{"compound": "ZrTa2NiSi4", "space_group": "Pm", "method": "SevenNet-0 (machine-learned potential)", "enthalpy of formation [eV per atom]": -0.6}
{"compound": "CoRuCuAl2", "space_group": "Pmn21", "system": "2 + 2 superlattice", "method": "r2SCAN+rVV10", "remark": "doubtful: it includes the strain energy of another functional's geometry", "enthalpy of formation [eV per atom]": -0.3}
{"compound": "anti-ThCr2Si2-type Gd2BiO2", "method": "MACE-MPA-0 (machine-learned potential)", "enthalpy of formation [eV per atom]": -2.7}
{"compound": "ZrTiTa2V4Ge4", "space_group": "Pmm2", "system": "1:1 superlattice", "method": "HSE06 hybrid DFT", "remark": "doubtful: it includes the strain energy of another functional's geometry", "enthalpy of formation [eV per atom]": -0.6}
{"compound": "YTaS4", "space_group": "P2/m", "method": "rVV10", "enthalpy of formation [eV per atom]": -1.5}
{"compound": "Mo2RuPtSi2", "space_group": "Pmc21", "system": "1:1 superlattice", "method": "DFT (PBEsol)", "enthalpy of formation [eV per atom]": -0.5}
{"compound": "HgCu2SbSe2S2", "space_group": "Fmm2", "system": "1 + 1 superlattice", "method": "WC", "enthalpy of formation [eV per atom]": -0.2}
{"compound": "phi-AgIn2", "space_group": "I4/mcm", "method": "DFT (PBEsol)", "enthalpy of formation [eV per atom]": 0.0}